SevenNet-l3i5 (machine-learned potential) run on BaSr8Ca4 (I4/m), (100) surface plane, slab thickness = 7.4 Å finished: surface energy σ = 0.17 J/m²